Simulation summary

According to GGA-PBEsol, Sr4Ir4AlGaSi2 (space group I4mm) has a N(E) within ~0.4 eV of E_F of 0.481 states/eV per atom, a Voigt–Reuss–Hill shear modulus of 39.43 GPa, a modulus of elasticity (Hill average) of 94.12 GPa, a highest Γ-point phonon frequency of the simulation cell of 376.9 cm⁻¹, an excess enthalpy over a mechanical mixture of P4mm Sr2Ir2GaSi and P4mm Sr2Ir2AlSi of -0.364 meV per atom and a ν (Hill average) of 0.194.
At the GGA-PBEsol level, NbV2Mn3Al6 (space group Imm2) shows a Voigt–Reuss–Hill shear modulus of 61.71 GPa, a modulus of elasticity (Hill average) of 165.8 GPa, a highest Γ-point phonon frequency of the simulation cell of 444.4 cm⁻¹, an excess enthalpy over a mechanical mixture of F-43m VMnAl2 and F-43m NbMnAl2 of 4.446 meV per atom, a ν (Hill average) of 0.343 and an isotropic aggregate V_P of 6.841 km s⁻¹.
At the GGA-PBEsol level, tetragonal SnPb7S8 (space group No. 123) (remark: without LO-TO splitting) shows a highest optical phonon frequency at Γ of 217 cm⁻¹.
At the HSE06 hybrid DFT level, Sc2S2Se (space group Immm) shows a unit-cell parameter a of 3.757 Å, a b-axis lattice constant of 5.103 Å, a cell length c of 11.89 Å, a density of 3.393 g/cc and a mean nearest-neighbor separation of 2.584 Å.
According to GGA-PBEsol, cubic GaFe3N (space group No. 221) has a V/N of 10.0 Å³/atom.
According to WC, triclinic GaMgCr8 (space group No. 2) has a N(E) within ~0.4 eV of E_F of 0.818 states/eV per atom.
At the GGA-PBEsol level, Ba2Y2LiAg3 (space group I4mm) (-0.5% uniaxial strain along [001]) (remark: without LO-TO splitting) shows a highest optical phonon frequency at Γ of 297 cm⁻¹.
At the GGA-PBEsol level, monoclinic Ga2In3Sc3N8 (space group No. 10) (+2.4% (010) biaxial strain) shows an E_strain of 15.48 meV per atom and an average of the two in-plane principal stresses (tension taken as positive) of 8.827 GPa.
At the PET-OMat-S (machine-learned potential) level, orthorhombic Ag4HfY (space group No. 65) shows a bulk elastic modulus of 90 GPa.
According to r2SCAN meta-GGA, tetragonal ordered Ti0.5Zr1.5Pd (space group No. 99) has a N(E) within ~0.4 eV of E_F of 0.722 states/eV per atom and a highest Γ-point phonon frequency of the simulation cell of 262.4 cm⁻¹.
According to HISS, rhombohedral Ag2Si (space group No. 166) has a calculated band gap of 0.00 eV.
According to MACE-MPA-0 (machine-learned potential), orthorhombic NiAlMo2 (space group No. 65) has a ΔH_f of -0.06 eV per atom.
According to GGA-PBEsol, Zr2AuCu (space group I4/mmm) has a ΔH_f of -0.31 eV per atom.
At the r2SCAN meta-GGA level, monoclinic AlWO4 (space group No. 12) (strained +3% in shear between [100] and [010]) (remark: without LO-TO splitting) shows a highest optical phonon frequency at Γ of 896 cm⁻¹.
According to SevenNet-0 (machine-learned potential), tetragonal GaAu2BaGe (space group No. 119) (remark: without LO-TO splitting) has a highest optical phonon frequency at Γ of 142 cm⁻¹.
At the GGA-PBEsol level, rhombohedral SnPbSSe (space group No. 166) (-1% (0001) biaxial strain) shows an E_strain of 1.298 meV per atom and an average of the two in-plane principal stresses (tension taken as positive) of -0.806 GPa.
According to SevenNet-l3i5 (machine-learned potential), cubic GaRu3 (space group No. 225) has a frequency of the lowest Γ-point optical mode (negative values denote imaginary frequencies) of -97.02 cm⁻¹.
According to PET-OMat-S (machine-learned potential), GaAl4P4As (space group R3m) has a frequency of the lowest Γ-point optical mode (negative values denote imaginary frequencies) of 56.52 cm⁻¹, a κ_l,avg (300 K) of 40.91 W/m-K, a lattice contribution to the thermal conductivity normal to the c axis at 300 K of 48.37 W/m-K, a c-axis lattice thermal conductivity at 300 K of 26.01 W/m-K and an average κ_L at 300 K (isotopically pure) of 41.35 W/m-K.
At the GGA-PBEsol level, orthorhombic W2TiZrN2 (space group No. 38) (remark: without LO-TO splitting) shows a highest optical phonon frequency at Γ of 727 cm⁻¹.
According to DFT-LDA, tetragonal BaNaSeF (space group No. 129) has a calculated E_g (direct) of 2.559 eV.
At the SevenNet-0+D3(BJ) (machine-learned potential) level, RbNa2SbO4 (space group I-42m) shows a ΔH_f of -1.70 eV per atom.
At the HSE12s level, trigonal Ga5InSb6 (space group No. 156) (-2% (10-10) biaxial strain) shows a V/N of 29.0 Å³/atom.
According to GW (G0W0@PBE), K2LiAlH6 (space group Fm-3m) (at 4.5 GPa) has a calculated E_g (direct) of 5.500 eV.
At the GGA-PBEsol level, monoclinic LuY3B4 (space group No. 8) (-1.6% (001) biaxial strain) shows a frequency of the lowest Γ-point optical mode (negative values denote imaginary frequencies) of 115.6 cm⁻¹.